YScAg4 (P-1); GGA-PBEsol; DOS near E_F (about ±0.4 eV) 0.423 states/eV per atom